Calculations on CrSeCl in P2₁3, cubic with GGA-PBE yield a ρ_calc of 4.71 g/cc, a formation energy ΔEcp relative to the most competing phases of 308 meV atom⁻¹, an energy of cohesion of 3.23 eV/atom and an electronic density of states at the Fermi level N(EF) of 0.59 per eV per atom.